First-principles data

When the In–Ti complex (In_Hf–Ti_Hf) in monoclinic HfO2 (charge 0, spin 1/2, about C1 symmetry, nucleus: Hf with 7 O at 2.04 to 2.21 Å, 2.21 Å from the atom with the most spin) is calculated with PBEsol on HSE06 geometries (remark: hardly checked against measurements for such a metal; a lower, rearranged state exists; the isotropic part lacks core polarization), the isotropic ¹⁷⁷Hf hyperfine coupling a is -11.8 MHz and the axial ¹⁷⁷Hf hyperfine coupling b (A∥ = a + 2b) is -0.30 MHz.